Calculated properties

## tetragonal TiCoNiGa (No. 119), pressurized to 4 GPa
r²SCAN results
density of states N(E) averaged over approximately EF ± 0.2 eV: 0.508 states/eV per atom
average band velocity magnitude at EF: 2.107 10⁵ m/s

## Zr3Cu2AuGa3Sn3 (P-1)
DFT-LDA results
remark: doubtful: it includes the strain energy of another functional's geometry
energy relative to the composition-weighted average of ZrAuGaSn and ZrCuGaSn in their Pmmm forms: 5.858 meV/atom

## cubic Cu₆AsN (No. 225)
BLYP results
remark: doubtful
direction-averaged hole mass mh (harmonic mean): 1.688 m0

## monoclinic In₅P₂As₂Sb (No. 8), +1.6% axial strain along [100] at fixed cross-section
r²SCAN results
remark: without LO-TO splitting
highest-frequency Γ mode without LO–TO splitting: 307 cm⁻¹

## D019 Fe₃Sn, +3.6% shear deformation between [11-20] and [0001]
r²SCAN results
mean NN distance: 2.543 Å
longest Fe bond length in the first coordination shell: 3.011 Å

## orthorhombic FrK₃I₄ (No. 65)
GGA-PBEsol results
me*: 0.32 m0

## monoclinic lutetium vanadate (LuVO₄) (No. 13)
GGA-PBEsol results
static dielectric constant ε0: 20

## monoclinic AlPt₂Si₂ (No. 12)
AM05 results
density of states N(E) averaged over approximately EF ± 0.2 eV: 0.256 states/eV per atom